We ran r2SCAN+rVV10 on Ti4Co3IrAs4 (P-43m) and found that its electron effective mass is 2.01 m_0. We ran TASK on MgPb4S2Se3 (R3m) and found that its hole conductivity effective mass (directional harmonic mean) is 0.206 m_0. When Cs2ZnSnTe2Se2 (C2) is calculated with LDA, the formation energy from the elements is -0.73 eV per atom. When Cu2FeAlO4 (P-3m1) is calculated with rigid-ion Morse (force field) (remark: without LO-TO splitting), the top zone-centre optical mode is 954 1/cm.